DFT results

With GGA-PBEsol, we obtain for IrPd5 in C2/m a calculated E_gap of 0.0 eV.

Calculations on monoclinic AlCu3Ga2Te6 in Cm (Cm order with 33% unlike pairs) with HSE06 hybrid DFT yield a calculated E_gap of 0.0 eV.

Calculations on rhombohedral CoPdSi4 in R-3m (on the lattice of RuPdSi4) with optB88-vdW yield a calculated E_gap of 0.0 eV.

With HSE06 hybrid DFT, we obtain for tetragonal MnNi3Pt in I4mm (on the lattice of MnNi3Co) a calculated E_gap of 0.0 eV.

Calculations on orthorhombic Cu2Ga3Sn in Cmmm with HSE06 hybrid DFT yield a calculated E_gap of 0.0 eV.

Calculations on Mo3W5 in Im-3m (on the lattice of Nb3W5) with AM05 yield a calculated E_gap of 0.0 eV.

With HSE06 hybrid DFT, we obtain for monoclinic Co3CuS4Se4 in C2/m (+3% shear strain between [010] and [100]) a calculated E_gap of 0.0 eV.

Calculations on orthorhombic LaMn2NSi2 in Cmmm (+0.5% uniaxial strain along [100]) with r2SCAN meta-GGA yield a calculated E_gap of 0.0 eV.